First-principles data

## monoclinic AgW₂O₂F₉ in #13
r2SCAN+rVV10 results
ratio of bulk modulus to shear modulus: 1.86
longitudinal sound velocity: 2.63 km s⁻¹
transverse sound velocity: 1.47 km s⁻¹
average acoustic velocity: 1.64 km s⁻¹
T_Debye: 207 K
κph,min: 0.56 W/m-K

## orthorhombic Y₁₃Sc₃ in #38
r2SCAN results
remark: metallic, and in good metals electrons carry most of the heat
ratio of bulk modulus to shear modulus: 1.50
longitudinal sound velocity: 4.40 km s⁻¹
transverse sound velocity: 2.61 km s⁻¹
average acoustic velocity: 2.89 km s⁻¹
T_Debye: 271 K
κph,min: 0.53 W/m-K

## LaPdAgAl2 in P4/nmm
r2SCAN results
remark: metallic, and in good metals electrons carry most of the heat
ratio of bulk modulus to shear modulus: 3.09
longitudinal sound velocity: 4.41 km s⁻¹
transverse sound velocity: 2.10 km s⁻¹
average acoustic velocity: 2.36 km s⁻¹
T_Debye: 256 K
κph,min: 0.64 W/m-K

## tetragonal La₂RhSn₈ in #123
r2SCAN results
remark: metallic, and in good metals electrons carry most of the heat
ratio of bulk modulus to shear modulus: 1.97
longitudinal sound velocity: 3.84 km s⁻¹
transverse sound velocity: 2.11 km s⁻¹
average acoustic velocity: 2.35 km s⁻¹
T_Debye: 237 K
κph,min: 0.51 W/m-K

## InW4Se8 in F-43m
r2SCAN results
ratio of bulk modulus to shear modulus: 1.88
longitudinal sound velocity: 4.08 km s⁻¹
transverse sound velocity: 2.28 km s⁻¹
average acoustic velocity: 2.53 km s⁻¹
T_Debye: 271 K
κph,min: 0.62 W/m-K

## C3H10ClN3S in P-1
r2SCAN+rVV10 results
ratio of bulk modulus to shear modulus: 2.25
longitudinal sound velocity: 4.46 km s⁻¹
transverse sound velocity: 2.36 km s⁻¹
average acoustic velocity: 2.63 km s⁻¹
T_Debye: 368 K
κph,min: 1.1 W/m-K

## tetragonal Ca₂ZrPd₉ in #123
r2SCAN results
remark: metallic, and in good metals electrons carry most of the heat
ratio of bulk modulus to shear modulus: 2.62
longitudinal sound velocity: 4.51 km s⁻¹
transverse sound velocity: 2.27 km s⁻¹
average acoustic velocity: 2.54 km s⁻¹
T_Debye: 296 K
κph,min: 0.77 W/m-K

## orthorhombic TiGaGe in #63
r2SCAN results
remark: metallic, and in good metals electrons carry most of the heat
ratio of bulk modulus to shear modulus: 1.49
longitudinal sound velocity: 5.76 km s⁻¹
transverse sound velocity: 3.43 km s⁻¹
average acoustic velocity: 3.80 km s⁻¹
T_Debye: 450 K
κph,min: 1.1 W/m-K

## orthorhombic K₂CdO₂ in #60
r2SCAN results
ratio of bulk modulus to shear modulus: 2.56
longitudinal sound velocity: 4.28 km s⁻¹
transverse sound velocity: 2.17 km s⁻¹
average acoustic velocity: 2.43 km s⁻¹
T_Debye: 271 K
κph,min: 0.67 W/m-K

## MgZn2-type YRe₂
r2SCAN results
remark: metallic, and in good metals electrons carry most of the heat
ratio of bulk modulus to shear modulus: 3.91
longitudinal sound velocity: 4.57 km s⁻¹
transverse sound velocity: 1.99 km s⁻¹
average acoustic velocity: 2.25 km s⁻¹
T_Debye: 253 K
κph,min: 0.68 W/m-K

## Ag3Zn4 in P63/m
r2SCAN results
remark: metallic, and in good metals electrons carry most of the heat
ratio of bulk modulus to shear modulus: 3.51
longitudinal sound velocity: 3.99 km s⁻¹
transverse sound velocity: 1.81 km s⁻¹
average acoustic velocity: 2.04 km s⁻¹
T_Debye: 245 K
κph,min: 0.69 W/m-K

## rhombohedral Mn₂CrGeS₆ in #146
r2SCAN results
remark: metallic, and in good metals electrons carry most of the heat
ratio of bulk modulus to shear modulus: 2.14
longitudinal sound velocity: 5.86 km s⁻¹
transverse sound velocity: 3.14 km s⁻¹
average acoustic velocity: 3.51 km s⁻¹
T_Debye: 399 K
κph,min: 0.98 W/m-K

## triclinic Mg₄MnN₄ in #2
r2SCAN results
ratio of bulk modulus to shear modulus: 2.20
longitudinal sound velocity: 7.97 km s⁻¹
transverse sound velocity: 4.24 km s⁻¹
average acoustic velocity: 4.74 km s⁻¹
T_Debye: 627 K
κph,min: 1.8 W/m-K

## orthorhombic K₂Cu₂Te₅ in #63
r2SCAN+rVV10 results
ratio of bulk modulus to shear modulus: 1.69
longitudinal sound velocity: 3.08 km s⁻¹
transverse sound velocity: 1.77 km s⁻¹
average acoustic velocity: 1.97 km s⁻¹
T_Debye: 191 K
κph,min: 0.39 W/m-K

## monoclinic Ba₄Au₂AsP in #10
r2SCAN+rVV10 results
ratio of bulk modulus to shear modulus: 1.93
longitudinal sound velocity: 2.89 km s⁻¹
transverse sound velocity: 1.60 km s⁻¹
average acoustic velocity: 1.78 km s⁻¹
T_Debye: 160 K
κph,min: 0.31 W/m-K

## CuIrS2 in R-3m
r2SCAN results
ratio of bulk modulus to shear modulus: 3.70
longitudinal sound velocity: 4.82 km s⁻¹
transverse sound velocity: 2.15 km s⁻¹
average acoustic velocity: 2.42 km s⁻¹
T_Debye: 273 K
κph,min: 0.73 W/m-K

## tetragonal Mg₂NiIn₈ in #123
r2SCAN results
remark: metallic, and in good metals electrons carry most of the heat
ratio of bulk modulus to shear modulus: 4.10
longitudinal sound velocity: 3.19 km s⁻¹
transverse sound velocity: 1.37 km s⁻¹
average acoustic velocity: 1.55 km s⁻¹
T_Debye: 162 K
κph,min: 0.41 W/m-K

## orthorhombic AgPdO₃ in #65
r2SCAN results
remark: metallic, and in good metals electrons carry most of the heat
ratio of bulk modulus to shear modulus: 3.87
longitudinal sound velocity: 5.68 km s⁻¹
transverse sound velocity: 2.49 km s⁻¹
average acoustic velocity: 2.81 km s⁻¹
T_Debye: 368 K
κph,min: 1.1 W/m-K

## tetragonal FeCo₃Al₂ in #123
r2SCAN results
remark: metallic, and in good metals electrons carry most of the heat
ratio of bulk modulus to shear modulus: 1.53
longitudinal sound velocity: 7.15 km s⁻¹
transverse sound velocity: 4.23 km s⁻¹
average acoustic velocity: 4.68 km s⁻¹
T_Debye: 619 K
κph,min: 1.7 W/m-K

## Ti2Ni9Ga in P4/mmm
r2SCAN results
remark: metallic, and in good metals electrons carry most of the heat
ratio of bulk modulus to shear modulus: 2.10
longitudinal sound velocity: 6.36 km s⁻¹
transverse sound velocity: 3.44 km s⁻¹
average acoustic velocity: 3.83 km s⁻¹
T_Debye: 509 K
κph,min: 1.5 W/m-K

## orthorhombic Y₄CuTe₃ in #65
r2SCAN+rVV10 results
remark: metallic, and in good metals electrons carry most of the heat
ratio of bulk modulus to shear modulus: 2.12
longitudinal sound velocity: 4.15 km s⁻¹
transverse sound velocity: 2.23 km s⁻¹
average acoustic velocity: 2.49 km s⁻¹
T_Debye: 245 K
κph,min: 0.52 W/m-K

## monoclinic AgScSn₂Te₄ in #10
r2SCAN+rVV10 results
ratio of bulk modulus to shear modulus: 2.11
longitudinal sound velocity: 3.66 km s⁻¹
transverse sound velocity: 1.98 km s⁻¹
average acoustic velocity: 2.21 km s⁻¹
T_Debye: 214 K
κph,min: 0.45 W/m-K

## La2Pd2Au in Cmmm
r2SCAN results
remark: metallic, and in good metals electrons carry most of the heat
ratio of bulk modulus to shear modulus: 4.57
longitudinal sound velocity: 3.31 km s⁻¹
transverse sound velocity: 1.36 km s⁻¹
average acoustic velocity: 1.54 km s⁻¹
T_Debye: 159 K
κph,min: 0.40 W/m-K

## hexagonal AgCuSc₂O₄ in #187
r2SCAN results
ratio of bulk modulus to shear modulus: 3.32
longitudinal sound velocity: 6.26 km s⁻¹
transverse sound velocity: 2.90 km s⁻¹
average acoustic velocity: 3.27 km s⁻¹
T_Debye: 411 K
κph,min: 1.2 W/m-K